formula, symmetry, case, functional, remark, result
monoclinic Tl₂MgCl₄, C2/m, "(001) facet, t_film = 15.1 Å", MS0, -, conduction band minimum below the vacuum level 2.50 eV
tetragonal Ga₂ZnCo₃, P4/mmm, -, r²SCAN, -, average DOS within approximately ±0.4 eV of the Fermi level 0.447 states/eV per atom; G_Hill 103.0 GPa; Young's modulus (Voigt–Reuss–Hill average) 263.1 GPa; c11 289.4 GPa; c12 152.0 GPa; c13 148.9 GPa
Sn5HgSe6, C2/m, "neutral Sn vacancy (site 1 of 3), 36-atom cell", GAM, -, average DOS within approximately ±0.4 eV of the Fermi level 0.343 states/eV per atom
rhombohedral AlCu₄Ag₂, R3m, -, GGA-PBEsol, -, average DOS within approximately ±0.4 eV of the Fermi level 0.301 states/eV per atom
tetragonal Al₂NiPt, I4̄m2, "neutral V(Ni) center, 36-atom supercell", OFR2, -, average DOS within approximately ±0.4 eV of the Fermi level 0.274 states/eV per atom
Sc4BiSb2, I-42d, "neutral Sc interstitial, 28-atom cell, from the pure elements", r2SCAN+SOC, doubtful: it includes the strain energy of another functional's geometry, ΔEf 2.75 eV
tetragonal SnPbSe₂, P4/nmm, -, mBEEF, doubtful: it includes the strain energy of another functional's geometry, E_f -0.41 eV per atom
rhombohedral InCdSbS, R3m, -, GGA-PBEsol, -, softest optical mode frequency at q = 0 (negative if unstable) 34.71 cm-1
CsGdTe4, P4/nbm, "(100) surface, 13.5 Å film", HISS, -, total magnetic moment per atom 1.17 μB per atom
monoclinic ZrY₂CaP₄, P2/m, "Nb(Zr) center, 1 of 4 replaced", vdW-DF2, doubtful: it includes the strain energy of another functional's geometry, ΔE_sub 1.83 eV
orthorhombic Ir₅Ca₂B₄, Fmmm, "neutral V(Ir) center (site 1 of 3), 44-atom supercell", OFR2, -, average DOS within approximately ±0.4 eV of the Fermi level 0.219 states/eV per atom
HfPd3Te7Se, P3m1, "S substituting for Te (site 2 of 7), 1 in 21", r2SCAN+rVV10, -, lattice parameter a 3.970 angstrom; lattice parameter c 22.39 angstrom; average nearest-neighbor distance at the 3-coordinate dopant site 2.479 angstrom; relative change in mean atomic volume -1.321 %